Computed values

Compound; Space group; Method; G-modulus [GPa]; Young's modulus E [GPa]
cubic VNb7C8; Fm-3m; r2SCAN meta-GGA; 211; 512
tetragonal Zn2CdTeBr4; I-4m2; r2SCAN meta-GGA; 7; 18
ScRh(BO3)2; R-3; r2SCAN meta-GGA; 93; 241
monoclinic ZnAgLaTeO6; P2_1; r2SCAN meta-GGA; 43; 117
half-Heusler SnCuMg; -; r2SCAN meta-GGA; 39; 100
LaIr2Si2; I4/mmm; r2SCAN meta-GGA; 108; 264
NaNi2O4; P21/m; r2SCAN+U; 47; 120
rhombohedral MoTi3C4; R-3m; r2SCAN meta-GGA; 210; 508
monoclinic Nb5ScC6; C2/m; DFT (PBEsol); 212; 514
rhombohedral Rh3Co2Fe3; R-3m; r2SCAN meta-GGA; 99; 257
VCoSi; Pnma; r2SCAN meta-GGA; 122; 302
orthorhombic AgInTe2 (silver indium telluride); Pna2_1; r2SCAN+rVV10; 13; 36
orthorhombic KFeS2 (potassium dithioferrate); Pbca; r2SCAN meta-GGA; 15; 37
trigonal OsAc4CI2; P-3m1; r2SCAN meta-GGA; 21; 54
rhombohedral V4Cu3CaO12; R-3; r2SCAN+U; 119; 305
tetragonal Ti2GeO6; P4_2/mnm; r2SCAN+U; 126; 321